Calculated properties

Task: estimate the DFT (r2SCAN) result for nitrogen trapped by the aluminum vacancy in intermetallic IrAl (space group Pm-3m) (N coordination: 3 Al + 2 Ir, incl. E_f(V_Al) vs. elemental Al, N source: NH₃, H₂ released) (remark: not checked against measurements; the real crystal is probably full of vacancies, unlike this ideal one).
Answer: energy of solution ΔE_sol (ZPE not included) 5.58 eV and solution energy E_sol including zero-point energy 5.18 eV

Task: estimate the PBEsol on r2SCAN geometries result for the Ru_Ta defect in ditantalum nitride (space group P-31m) (chemical potentials bounded by the elemental phases or spontaneous vacancy formation, competing compounds not considered) (remark: not checked against measurements).
Answer: dissolution energy of Ru from bulk Ru (Ta-rich) 2.20 eV and dissolution energy of Ru from bulk Ru (N-rich) 0.62 eV

Q: What does PBEsol on r2SCAN geometries give for the Mgᵢ defect in tungsten carbide (space group P-6m2) (remark: not checked against measurements)?
A: The impurity formation energy of Mg with μ_Mg = E_bulk(Mg) is 9.00 eV.

Task: estimate the r2SCAN+rVV10 on rescaled r2SCAN geometries result for oxygen trapped by the aluminum vacancy in titanium aluminide (space group P4/mmm) (1 Al and 4 Ti around O, one Ti hop giving V_Ti + Ti_Al, vacancy E_f included, relative to O in O₂(g) and removed Al in its elemental phase) (remark: not checked against measurements; run without spin, though r2SCAN would give the crystal moments).
Answer: energy of solution ΔE_sol (ZPE not included) -2.12 eV and energy of solution corrected for zero-point vibrations using r2SCAN frequencies -2.09 eV

Task: estimate the r2SCAN+rVV10 on r2SCAN geometries result for amorphous LaAlO₃ with one added Ru atom (+2 charge state, Fermi level at the middle of the gap, averaged over supercells using the most stable site in each) (remark: not checked against measurements; a learned potential made the glass).
Answer: E_sol vs. bulk Ru 2.51 eV and E_sol (ref. free Ru atom) -4.16 eV

Q: What does HSE06 on r2SCAN geometries give for amorphous InGaZnO₄ with one added Ba atom (+2 charge state, Fermi level at the middle of the gap, averaged over supercells using the most stable site in each) (remark: not checked against measurements; a learned potential made the glass)?
A: The E_sol (ref. free Ba atom) is -7.55 eV.

Task: estimate the optB86b-vdW on r2SCAN geometries result for the Fe_Al defect in copper dialuminide (space group I4/mcm) (chemical potentials bounded by the elemental phases or spontaneous vacancy formation, competing compounds not considered) (remark: not checked against measurements).
Answer: dissolution energy of Fe from bulk Fe (Cu-rich) 0.69 eV and dissolution energy of Fe from bulk Fe (Al-rich) 0.93 eV

Q: What does r2SCAN+rVV10 on rescaled r2SCAN geometries give for fluorine trapped by the aluminum vacancy in niobium trialuminide (space group I4/mmm) (lowest-energy Al site, F coordinated by 1 Al and 2 Nb, vacancy formation energy included, F referenced to F₂ gas and Al to the pure element) (remark: not checked against measurements)?
A: The energy of solution ΔE_sol (ZPE not included) is 0.19 eV and the energy of solution corrected for zero-point vibrations using r2SCAN frequencies is 0.21 eV.

Task: estimate the DFT (r2SCAN) result for interstitial La in amorphous SiOCN containing 11% H (+3 charge state, Fermi level at the middle of the gap, averaged over supercells using the most stable site in each) (remark: not checked against measurements; the glass is a bond-switching model).
Answer: E_sol vs. bulk La 0.69 eV and E_sol (ref. free La atom) -3.24 eV

Q: What does PBEsol on r2SCAN geometries give for the Co_N defect in tungsten mononitride (space group Pm-3m) (remark: not checked against measurements)?
A: The Co impurity formation energy, referenced to bulk Co and N₂ is 2.98 eV.

Task: estimate the PBEsol on rescaled r2SCAN geometries result for interstitial C in Cu (space group Fm-3m) (most stable site, C next to 6 Cu, C taken from diamond) (remark: the same calculation in r2SCAN missed its lab check on heats of solution).
Answer: energy of solution ΔE_sol (ZPE not included) 2.63 eV

Task: estimate the DFT (r2SCAN) result for fluorine trapped by the aluminum vacancy in rhodium aluminide (space group Pm-3m) (F with 8 Rh and 6 Al neighbors, including Al vacancy formation, chemical potentials from gaseous F₂ for F and the pure element for Al) (remark: not checked against measurements).
Answer: energy of solution ΔE_sol (ZPE not included) 1.41 eV and solution energy E_sol including zero-point energy 1.40 eV

Q: What does PBEsol on r2SCAN geometries give for an extra Sn atom in amorphous sp²-bonded BN (charge 0, mean over cells' lowest sites) (remark: not checked against measurements; the glass is a bond-switching model; the guest binds to a flaw of the glass in some cells; an electronic state is unsure; the glass settled further in some cells; charge or spin leaves the guest in some cells)?
A: The E_sol vs. bulk Sn is 0.65 eV and the E_sol (ref. free Sn atom) is -2.92 eV.

Q: What does RPBE on r2SCAN geometries give for the Ge_Ti defect in titanium trialuminide (space group I4/mmm) (remark: not checked against measurements)?
A: The solution energy of Ge relative to bulk Ge and bulk Ti is 2.60 eV.

Task: estimate the PBEsol on rescaled r2SCAN geometries result for the Hᵢ defect in ditungsten carbide (space group P-31m) (energetically most favorable site, gaseous H₂ as the H reservoir) (remark: not checked against measurements).
Answer: energy of solution ΔE_sol (ZPE not included) 0.35 eV and energy of solution corrected for zero-point vibrations using r2SCAN frequencies 0.32 eV

Task: estimate the rev-vdW-DF2 on r2SCAN+rVV10 geometries result for one CH4 molecule in SiO₂ (amorphous, ordinary density, from bond switching) (most favorable site in one cell, center to nearest glass atom 2.83 Å before insertion, shortest contact after insertion 2.39 Å for H–O) (remark: not checked against measurements; the glass is a bond-switching model).
Answer: ΔE_sol (free gas → dissolved state, negative if exothermic) -0.14 eV